nickel hexathiohypodiphosphate (C2/m, monoclinic) was studied in r2SCAN+rVV10 shifted to the HSE06 gap, where its refractive index at 589 nm (perpendicular to the ab plane) equals 2.44, its refractive index at 589 nm (along b) equals 3.04 and its refractive index at 589 nm (along a) equals 3.07.
Within r2SCAN shifted to the HSE06 gap, Ca3Al2P4 (Pnnm, orthorhombic) is found to have a refractive index at 589 nm (along a) of 3.02, a refractive index at 589 nm (along b) of 3.06 and a refractive index at 589 nm (along c) of 3.16.
Cu2IBr (I-42d) was studied in r2SCAN+rVV10 shifted to the HSE06 gap, where its refractive index at 589 nm (across c) equals 2.34 and its refractive index at 589 nm (along c) equals 2.35.
Ca2BiCrO6 (Cmc2_1, orthorhombic) was studied in r2SCAN+U shifted to the HSE06 gap, where its refractive index at 589 nm (along a) equals 2.04, its refractive index at 589 nm (along b) equals 2.01 and its refractive index at 589 nm (along c) equals 2.14.